cesium strontium bromide CsSr2Br5 (I4/mcm, #140) / r²SCAN+rVV10 / crystal density 4.35 g/cc / formation energy ΔE_cp relative to the most competing phases 18 meV per atom / energy of cohesion 3.85 eV per atom
rubidium nickel fluoride Rb3NiF6 (I4/m, #87) / r²SCAN+U / largest local moment 2.22 μB / J_s 0.20 T
Mg3Nb2O8 (Cmce) / HSE06 / formation energy -2.80 eV per atom
barite-type BaBeF4 / GW (G₀W₀@r²SCAN) / calculated bandgap 12.40 eV